Simulation summary

Q: What does r2SCAN+D3 give for orthorhombic chromium boride Cr₃B₄ in Immm, no. 71 (remark: in its own antiferromagnetic order)?
A: The magnetization M is 0.0 μB per atom.

Q: What does DFT-LDA give for C14 Cr₂Ti in P6₃/mmc, no. 194?
A: The magnetization M is 0.0 μB per atom.

Q: What does rVV10 give for Na2MnGe2Se6 in I4/mcm (remark: in its own antiferromagnetic order)?
A: The magnetization M is 0.0 μB per atom.

Q: What does B3LYP give for Ir3Ge7-type molybdenum antimonide?
A: The magnetization M is 0.0 μB per atom.